HSE06@PBE run on rhombohedral AlYO3 (space group R-3c) finished: calculated energy band gap = 7.00 eV
WC run on trigonal Al3NiFe2 (space group P-3m1) finished: calculated energy band gap = 0.00 eV
PBE0@PBE run on cubic spinel In2CdO4 finished: calculated energy band gap = 2.97 eV
HSE06 run on c-BP(110), film thickness 7.9 Å finished: calculated energy band gap = 1.34 eV [lab value: bulk BP (F-43m): band gap 2.0 eV (298 K)]